Simulation summary

* amorphous SiO2 with 4.1 OH per nm², reaction O-H* + Ru(chd)(CO)3 → O-Ru(CO)3(chd·H)* (Ru(chd)(CO)3 = tricarbonyl(1,3-cyclohexadiene)ruthenium) at a full inhibitor layer of trimethoxy(propyl)silane (bound by Si(nPr)(OMe)3 + H* → SiC5H13O2* + CH4O; 2.8 per nm²), 1.45 nm² cell, gas at 10 Pa: transition-state theory on HSE06-D3(BJ)//r²SCAN+rVV10 (remark: not checked against measurements; from a constrained structure, not a true saddle; one patch of a glass that a learned potential made; the final products' energy is unknown; the slab has a lower form; with estimated vibrations) log10(r_net / s⁻¹) per site at 150 °C, competing reactions neglected -68.7, log10(r_net / s⁻¹) per site at 250 °C, competing reactions neglected -55.9, log10(r_net / s⁻¹) per site at 350 °C, competing reactions neglected -47.2
* bare W(110), reaction C2H5O* → C2H4 + OH* at a full inhibitor layer of ethanol (bound by EtOH → C2H5O* + ½ H2; 6.7 per nm²), 1.48 nm² cell: transition-state theory on r²SCAN+rVV10 (remark: this method missed its lab check on layers' densities and losses; the loss may only thin the layer; with estimated vibrations) log10(r_net / s⁻¹) per site at 150 °C, competing reactions neglected -6.8, log10(r_net / s⁻¹) per site at 250 °C, competing reactions neglected -2.8, log10(r_net / s⁻¹) per site at 350 °C, competing reactions neglected -0.2, log10(r_net / s⁻¹) per site at 450 °C, competing reactions neglected 1.7
* non-crystalline Al2O3 with 7.2 surface OH groups per square nanometer, reaction O-H* + AlMe3 → O-AlMe2* + CH4 (AlMe3 = trimethylaluminium) at a full inhibitor layer of aniline (bound by aniline + OH* → C6H6N* + H2O; 4.5 per nm²), lateral cell area 1.11 nm², under 10 Pa of gas: transition-state theory on rev-vdW-DF2//r²SCAN+rVV10 (remark: not checked against measurements; one patch of a glass that a learned potential made; the slab has a lower form; with estimated vibrations) log10(r_net / s⁻¹) per site at 150 °C, competing reactions neglected -13.2, log10(r_net / s⁻¹) per site at 250 °C, competing reactions neglected -11.4, log10(r_net / s⁻¹) per site at 350 °C, competing reactions neglected -10.1
* non-crystalline HfO2 with 6.7 surface OH groups per square nanometer, reaction O-H* + Ti(NMe2)4 → O-Ti(NMe2)3* + HNMe2 (Ti(NMe2)4 = tetrakis(dimethylamido)titanium), lateral cell area 1.19 nm², under 10 Pa of gas: transition-state theory on optB88-vdW//r²SCAN+rVV10 (remark: r2SCAN+rVV10 missed its lab check on sticking probabilities; includes a rearrangement of the surface; one patch of a glass that a learned potential made; other bonds change too) log10(r_net / s⁻¹) per site at 150 °C, competing reactions neglected 4.2, log10(r_net / s⁻¹) per site at 250 °C, competing reactions neglected 4.2, log10(r_net / s⁻¹) per site at 350 °C, competing reactions neglected 4.1, log10(r_net / s⁻¹) per site at 450 °C, competing reactions neglected 4.0
* bare Ru(0001), reaction Hf(NMe2)4 → C8H23HfN4* + H* (by C-H scission; Hf(NMe2)4 = tetrakis(dimethylamido)hafnium) at a full inhibitor layer of thiophene (bound by thiophene → C4H4S*; 2.5 per nm²), less one molecule per cell,, 1.57 nm² cell, gas at 10 Pa: transition-state theory on optB88-vdW//r²SCAN+rVV10 (remark: not checked against measurements; assumes that the H is carried off; with estimated vibrations) log10(r_net / s⁻¹) per site at 150 °C, competing reactions neglected 4.0, log10(r_net / s⁻¹) per site at 250 °C, competing reactions neglected 2.4, log10(r_net / s⁻¹) per site at 350 °C, competing reactions neglected 1.0
* bare Cu(111), reaction [C2H2N3]* + HfCl4 → Cl* + [C2H2N3]HfCl3* at a full inhibitor layer of 1,2,4-triazole (bound by triazole → C2H2N3* + ½ H2; 5.4 per nm²), 1.48 nm² cell, gas at 10 Pa: transition-state theory on rev-vdW-DF2//r²SCAN+rVV10 (remark: not checked against measurements; from a constrained structure, not a true saddle; the product can fall back, so it assumes a further step that takes 1 s; the top may be a constrained point on the way into the layer; with estimated vibrations) log10(r_net / s⁻¹) per site at 150 °C, competing reactions neglected -7.3, log10(r_net / s⁻¹) per site at 250 °C, competing reactions neglected -5.8, log10(r_net / s⁻¹) per site at 350 °C, competing reactions neglected -6.0
* bare TiN(100) surface, reaction SiMe3(NHSiMe3) → C6H18NSi2* + H* (by C-H scission, with the H going to the surface's N; SiMe3(NHSiMe3) = hexamethyldisilazane), lateral cell area 1.16 nm², under 10 Pa of gas: transition-state theory on r²SCAN+rVV10 (remark: this method missed its lab check on sticking probabilities; the product can fall back, so it assumes a further step that takes 1 s; with estimated vibrations) log10(r_net / s⁻¹) per site at 150 °C, competing reactions neglected -11.6, log10(r_net / s⁻¹) per site at 250 °C, competing reactions neglected -12.0, log10(r_net / s⁻¹) per site at 350 °C, competing reactions neglected -12.3, log10(r_net / s⁻¹) per site at 450 °C, competing reactions neglected -12.4
* clean Mo(110), reaction Si(nPr)Cl3 → SiC3H7* + Cl* + Cl* + Cl* (in which further bonds part too; Si(nPr)Cl3 = trichloro(propyl)silane), lateral cell area 1.12 nm², under 10 Pa of gas: transition-state theory on r²SCAN+rVV10 (remark: this method missed its lab check on sticking probabilities; an upper limit; no saddle was found; other bonds change too) log10(r_net / s⁻¹) per site at 150 °C, competing reactions neglected 4.3, log10(r_net / s⁻¹) per site at 250 °C, competing reactions neglected 4.2, log10(r_net / s⁻¹) per site at 350 °C, competing reactions neglected 4.2, log10(r_net / s⁻¹) per site at 450 °C, competing reactions neglected 4.2
* clean Pt(111), reaction Hf(NMe2)4 → C8H23HfN4* + H* (by C-H scission; Hf(NMe2)4 = tetrakis(dimethylamido)hafnium) at a full inhibitor layer of acetylacetone (enol) (bound by Hacac → C5H7O2* + ½ H2; 2.4 per nm²), lateral cell area 1.67 nm², under 10 Pa of gas: transition-state theory on rev-vdW-DF2//r²SCAN+rVV10 (remark: not checked against measurements; assumes that the H is carried off; with estimated vibrations) log10(r_net / s⁻¹) per site at 150 °C, competing reactions neglected -4.6, log10(r_net / s⁻¹) per site at 250 °C, competing reactions neglected -4.9, log10(r_net / s⁻¹) per site at 350 °C, competing reactions neglected -5.0
* hydroxylated monoclinic ZrO2(-111) facet bearing 4.5 bridging OH groups per square nanometer, reaction AcOH → OAc* + H* (by O-H scission; AcOH = acetic acid), lateral cell area 1.33 nm², under 10 Pa of gas: transition-state theory on rev-vdW-DF2//r²SCAN+rVV10 (remark: this method missed its lab check on sticking probabilities; includes a rearrangement of the surface; no saddle was found; the product can fall back, so it assumes a further step that takes 1 s; with estimated vibrations) log10(r_net / s⁻¹) per site at 150 °C, competing reactions neglected 1.1, log10(r_net / s⁻¹) per site at 250 °C, competing reactions neglected -1.5, log10(r_net / s⁻¹) per site at 350 °C, competing reactions neglected -3.3, log10(r_net / s⁻¹) per site at 450 °C, competing reactions neglected -4.5
* Si(100)-(2×1):H with one H per dimer atom, reaction SiCl4 → SiCl3* + Cl* (opening one of the surface's Si-Si bonds), lateral cell area 1.18 nm², under 10 Pa of gas: transition-state theory on HSE06-D3(BJ)//r²SCAN+rVV10 (remark: r2SCAN+rVV10 missed its lab check on sticking probabilities; other bonds change too; with estimated vibrations) log10(r_net / s⁻¹) per site at 150 °C, competing reactions neglected -19.8, log10(r_net / s⁻¹) per site at 250 °C, competing reactions neglected -16.0, log10(r_net / s⁻¹) per site at 350 °C, competing reactions neglected -13.3, log10(r_net / s⁻¹) per site at 450 °C, competing reactions neglected -11.4
* amorphous Si3N4 with surface densities of 4.3 NH2 and 4.3 NH per nm², reaction Mo(CO)6 → MoC6O6(NH2)* (in which the surface's Si-N bond parts, with what it took from the surface in brackets) at a full inhibitor layer of 2,2,6,6-tetramethyl-3,5-heptanedione (enol) (bound by Hthd + NH2* → C11H19O2* + NH3; 1.7 per nm²), lateral cell area 1.16 nm², under 10 Pa of gas: transition-state theory on ωB97M-V//r²SCAN+rVV10 (remark: not checked against measurements; from a constrained structure, not a true saddle; its edge-sharing tetrahedra may be unusually reactive; one patch of a glass that a learned potential made; the final products' energy is unknown; the slab has a lower form; with estimated vibrations) log10(r_net / s⁻¹) per site at 150 °C, competing reactions neglected -51.7, log10(r_net / s⁻¹) per site at 250 °C, competing reactions neglected -41.9, log10(r_net / s⁻¹) per site at 350 °C, competing reactions neglected -35.2